Simulation summary

We ran PBEsol on HSE06 geometries on C on N's site next to interstitial H in wurtzite AlN (P63mc) (charge -1, spin 1/2, about Cs symmetry, nucleus: N with 4 Al at 1.87 to 1.90 Å, 2.62 Å from the atom with the most spin) (remark: this charge is never the stable one) and found that its isotropic ¹⁴N hfcc is 7.87 MHz, its dipolar hyperfine coupling T of ¹⁴N (A∥ = A_iso + 2T) is 1.56 MHz, its CQ(¹⁴N) is 0.10 MHz and its spin-up minus spin-down electron count in the atom's Voronoi cell is 0.033 electrons. We ran DFT-HSE06 on a complex of an O-on-N substitution and a N vacancy in beta-Si3N4 (charge -1, spin 1/2, on the N site with 3 Si at a mean 1.73 Å and the N site with 3 Si at a mean 1.74 Å, about Cs symmetry, nucleus: N with 3 Si at 1.72 to 1.90 Å, 1.9 Å from the atom with the most spin, mean of 2 alike) and found that its isotropic ¹⁴N hfcc is 4.09 MHz, its dipolar hyperfine coupling T of ¹⁴N (A∥ = A_iso + 2T) is 1.80 MHz, its CQ(¹⁴N) is -2.31 MHz, its nuclear quadrupole coupling asymmetry η is 0.33, its spin-up minus spin-down electron count in the atom's Voronoi cell is 0.042 electrons and its s-projected spin magnetization within the atom's PAW sphere is 0.002 electrons. We ran DFT-HSE06 on a Na-on-Ga substitution in hexagonal GaN (charge 0, spin 1, about Cs symmetry, nucleus: N with 3 Ga at 1.87 to 1.88 Å and 1 Na at 2.18 Å, 3.64 Å from the atom with the most spin) and found that its isotropic ¹⁴N hfcc is 1.82 MHz, its dipolar hyperfine coupling T of ¹⁴N (A∥ = A_iso + 2T) is 1.45 MHz, its CQ(¹⁴N) is -2.08 MHz, its nuclear quadrupole coupling asymmetry η is 0.04, its spin-up minus spin-down electron count in the atom's Voronoi cell is 0.058 electrons and its s-projected spin magnetization within the atom's PAW sphere is 0.002 electrons. When an O vacancy in Si2N2O (Cmc21, no. 36) (charge -1, spin 1/2, about C1 symmetry, nucleus: N with 3 Si at 1.71 to 1.84 Å, 1.84 Å from the atom with the most spin) is calculated with DFT-HSE06, the isotropic ¹⁴N hfcc is 29.4 MHz, the dipolar hyperfine coupling T of ¹⁴N (A∥ = A_iso + 2T) is 1.20 MHz, the CQ(¹⁴N) is -2.29 MHz, the nuclear quadrupole coupling asymmetry η is 0.23, the spin-up minus spin-down electron count in the atom's Voronoi cell is 0.040 electrons and the s-projected spin magnetization within the atom's PAW sphere is 0.009 electrons.